Calculated properties

## TiIn (#123)
r²SCAN results
density: 7.13 g/cm³
cohesive energy: 3.80 eV/atom
states at Fermi level: 0.69 per eV per atom

## AgInI4 (#146)
PBE results
density: 3.58 g/cm³
energy above competing phases: -27 meV/atom
cohesive energy: 2.14 eV/atom

## Fe2SnI8 (#12)
r2SCAN+rVV10 results
density: 4.66 g/cm³
energy above competing phases: 11 meV/atom
cohesive energy: 2.63 eV/atom

## ZnMnO2 (P3m1)
r2SCAN+U results
density: 5.04 g/cm³

## HfOsBe (P-62m)
r²SCAN results
density: 14.79 g/cm³
cohesive energy: 6.66 eV/atom
states at Fermi level: 0.478 per eV per atom

## AgZnVO4 (Pc)
r²SCAN results
density: 4.52 g/cm³
cohesive energy: 4.70 eV/atom

## BCN (#160)
PBE results
density: 1.68 g/cm³
energy above competing phases: 174 meV/atom
cohesive energy: 7.13 eV/atom
experiment: BCN (hexagonal): density = 2.257 g/cm³ (powder, X-ray density, sample 1 of 3, X-ray diffraction)

## Fe3Rh (#221)
r²SCAN results
density: 8.68 g/cm³
energy above competing phases: 153 meV/atom
cohesive energy: 4.87 eV/atom
states at Fermi level: 1.00 per eV per atom

## Cu2ZnTiS4 (#111)
r²SCAN results
density: 4.03 g/cm³
energy above competing phases: 122 meV/atom
cohesive energy: 4.04 eV/atom

## KRu(SO4)2 (#148)
r²SCAN results
density: 3.52 g/cm³
energy above competing phases: -27 meV/atom
cohesive energy: 4.48 eV/atom

## dirubidium oxide (Rb2O) (#136), ISPIN = 1
PBE results
density: 3.25 g/cm³
cohesive energy: 2.44 eV/atom
experiment: Rb2O (Fm-3m): density = 4 g/cm³, cohesive energy = 2.58 eV per atom (heats of formation)

## CeIr3Si2 (#74)
PBE results
density: 12.93 g/cm³
energy above competing phases: -22 meV/atom
cohesive energy: 6.84 eV/atom
states at Fermi level: 0.91 per eV per atom

## AgCu2VSe4 (P-42m)
r2SCAN+rVV10 results
density: 5.38 g/cm³
energy above competing phases: 13 meV/atom
cohesive energy: 3.88 eV/atom

## MgTiF6 (Imma)
r²SCAN results
density: 2.20 g/cm³
cohesive energy: 5.14 eV/atom

## LiNi2AlO4 (Cmmm)
r2SCAN+U results
density: 5.14 g/cm³
energy above competing phases: 7 meV/atom

## Li14Si3O13 (#5)
r²SCAN results
density: 2.35 g/cm³
energy above competing phases: 46 meV/atom
cohesive energy: 4.88 eV/atom